{"formula": "cesium tantalate (CsTaO3)", "sg": "R-3", "xc": "r2SCAN", "enthalpy of formation [eV/atom]": -2.82}
{"formula": "GaNaBrCl3", "sg": "Cm", "xc": "r2SCAN+rVV10", "enthalpy of formation [eV/atom]": -1.55}
{"formula": "CaPoI", "sg": "P4/nmm", "xc": "r2SCAN+rVV10", "enthalpy of formation [eV/atom]": -1.35}
{"formula": "TcW2Ta", "sg": "F-43m", "xc": "r2SCAN", "enthalpy of formation [eV/atom]": -0.17}
{"formula": "PtPdP4", "sg": "P-1", "xc": "r2SCAN", "enthalpy of formation [eV/atom]": -0.45}
{"formula": "PbBaSb", "sg": "R-3m", "xc": "r2SCAN+rVV10", "enthalpy of formation [eV/atom]": -0.56}
{"formula": "Ni2BaRbH6", "sg": "Fm-3m", "xc": "r2SCAN", "enthalpy of formation [eV/atom]": -0.21}
{"formula": "TiHfN2", "sg": "I4_1/amd", "xc": "r2SCAN", "enthalpy of formation [eV/atom]": -1.89}
{"formula": "Ir2Li3", "sg": "R-3m", "xc": "r2SCAN", "enthalpy of formation [eV/atom]": -0.20}
{"formula": "Ir6Sc2C", "sg": "Fm-3m", "xc": "r2SCAN+rVV10", "enthalpy of formation [eV/atom]": -0.67}
{"formula": "NiMg2Lu", "sg": "Cmcm", "xc": "r2SCAN", "enthalpy of formation [eV/atom]": -0.24}
{"formula": "NiHgCs2Cl6", "sg": "I4/mmm", "xc": "r2SCAN+rVV10", "enthalpy of formation [eV/atom]": -1.50}
{"formula": "PCl9Te", "sg": "P4/n", "xc": "r2SCAN+D4", "enthalpy of formation [eV/atom]": -0.81}
{"formula": "NbO2F", "sg": "Cc", "xc": "r2SCAN", "enthalpy of formation [eV/atom]": -3.06}
{"formula": "SnCrKS4", "sg": "P2/m", "xc": "r2SCAN", "enthalpy of formation [eV/atom]": -1.00}
{"formula": "NiFe2TiO6", "sg": "R3", "xc": "r2SCAN+U", "enthalpy of formation [eV/atom]": -2.07}
{"formula": "ReNb2Ti", "sg": "Fm-3m", "xc": "r2SCAN", "enthalpy of formation [eV/atom]": -0.21}
{"formula": "L12 NiFe3", "xc": "r2SCAN", "enthalpy of formation [eV/atom]": 0.02}
{"formula": "Al3YC", "sg": "Cmcm", "xc": "r2SCAN", "enthalpy of formation [eV/atom]": -0.19}
{"formula": "TlBaH3", "sg": "Pm-3m", "xc": "r2SCAN+rVV10", "enthalpy of formation [eV/atom]": -0.03}
{"formula": "KPH2", "sg": "P2_1/m", "xc": "r2SCAN+rVV10", "enthalpy of formation [eV/atom]": -0.35}
{"formula": "ScYSe2", "sg": "R3m", "xc": "r2SCAN", "enthalpy of formation [eV/atom]": -1.91}
{"formula": "Ta3Pb2CsO10", "sg": "P4/mmm", "xc": "r2SCAN", "enthalpy of formation [eV/atom]": -2.61}
{"formula": "MoSnO4", "sg": "I4_1/a", "xc": "r2SCAN+rVV10", "enthalpy of formation [eV/atom]": -1.88}
{"formula": "lithium magnesium orthosilicate (Li2MgSiO4)", "sg": "I-4", "xc": "HSE06", "enthalpy of formation [eV/atom]": -2.68}
{"formula": "Ni3CuO4", "sg": "I4/mmm", "xc": "r2SCAN+U", "enthalpy of formation [eV/atom]": -1.07}
{"formula": "Ti2MoB4", "sg": "Pmm2", "xc": "r2SCAN", "enthalpy of formation [eV/atom]": -0.95}
{"formula": "delta-GaSe", "sg": "P63mc", "xc": "r2SCAN+D4", "enthalpy of formation [eV/atom]": -0.68, "observed": "GaSe (phase not stated): formation enthalpy = -35 kcal/mol (298 K, combustion calorimetry)"}
{"formula": "BaCN2", "sg": "Immm", "xc": "r2SCAN+rVV10", "enthalpy of formation [eV/atom]": -0.96, "observed": "BaCN2 (phase not stated): formation enthalpy = -0.689 eV/atom (298 K)"}
{"formula": "BeZnCl4", "sg": "I-4", "xc": "r2SCAN", "enthalpy of formation [eV/atom]": -1.51}
{"formula": "Ca3Lu2Ge3O12", "sg": "Ia-3d", "xc": "r2SCAN", "enthalpy of formation [eV/atom]": -2.92}
{"formula": "LiNa2P", "sg": "P6_3/mmc", "xc": "r2SCAN", "enthalpy of formation [eV/atom]": -0.58}